Relaxed structures from a DFT study of the etch step (*Ge)2(*GeCl)GeCl + HF(g) → (*Ge)2GeClF + *GeHCl (HF breaking the Ge-Ge dimer bond) on Ge(100)-(2×1), with one Cl on each dimer atom

They can include metastable forms, forms that only their symmetry keeps from distorting, and reference structures, such as a clean host or a free molecule. Many lattices were held, and may come from another functional. Learned potentials proposed many of the starting structures, and made any amorphous part.

A slab (8 Cl, 1 F, 56 Ge and 17 H atoms), relaxed in r2SCAN+rVV10 with the first 32 atoms held:
82
Lattice="11.3135 0 0 0 11.3135 0 0 0 25" pbc="T T F"
H 3.676 0.848 6.005
H 9.331 0.846 6
H 4.809 1.98 6.005
H 10.467 1.982 6
H 0.846 3.674 6
H 6.505 3.676 6.005
H 1.982 4.811 6
H 7.637 4.809 6.005
H 3.674 6.503 6
H 9.333 6.505 6.005
H 4.811 7.639 6
H 10.465 7.637 6.005
H 0.848 9.333 6.005
H 6.503 9.331 6
H 1.98 10.465 6.005
H 7.639 10.467 6
Ge 2.828 0 6.937
Ge 8.485 0 6.937
Ge 0 2.828 6.937
Ge 5.657 2.828 6.937
Ge 2.828 5.657 6.937
Ge 8.485 5.657 6.937
Ge 0 8.485 6.937
Ge 5.657 8.485 6.937
Ge 1.414 1.414 8.351
Ge 7.071 1.414 8.351
Ge 4.243 4.243 8.351
Ge 9.899 4.243 8.351
Ge 1.414 7.071 8.351
Ge 7.071 7.071 8.351
Ge 4.243 9.899 8.351
Ge 9.899 9.899 8.351
Ge 11.297 0.016 9.762
Ge 8.507 2.806 9.76
Ge 2.809 2.852 9.763
Ge 0.024 5.639 9.759
Ge 5.637 5.676 9.766
Ge 2.85 8.463 9.767
Ge 8.462 8.504 9.763
Ge 5.675 11.29 9.759
Ge 4.24 1.409 11.098
Ge 7.074 4.239 11.101
Ge 9.905 7.072 11.096
Ge 1.416 9.898 11.107
Ge 9.901 1.412 11.247
Ge 1.43 4.261 11.253
Ge 4.244 7.071 11.262
Ge 7.053 9.883 11.253
Ge 2.831 -0.001 12.486
Ge 5.658 2.82 12.474
Ge 8.497 5.653 12.473
Ge 0.001 8.482 12.484
Ge 0.016 2.837 12.685
Ge 2.835 5.673 12.74
Ge 5.643 8.477 12.74
Ge 8.476 11.298 12.685
Ge 1.475 1.37 14.012
Ge 7.009 1.449 14.006
Ge 4.319 4.169 14.031
Ge 9.864 4.301 14.007
Ge 7.146 6.991 14.028
Ge 9.942 9.837 14.008
Ge 1.351 7.157 14.058
Ge 4.154 9.958 14.057
Ge 8.026 3.285 15.249
Ge 6.261 5.053 15.239
Ge 5.138 0.517 15.286
Ge 3.354 2.302 15.282
Ge 10.793 6.175 15.286
Ge 9.009 7.96 15.282
Ge 2.24 9.07 15.323
Ge 0.468 10.842 15.258
F 4.224 7.106 15.528
H 4.5 6.826 16.391
Cl 5.676 0.001 17.311
Cl 11.194 0.102 17.252
Cl 2.828 2.837 17.307
Cl 8.527 2.786 17.279
Cl 5.81 5.506 17.348
Cl 11.31 5.641 17.312
Cl 8.47 8.48 17.307
Cl 2.569 8.738 17.439
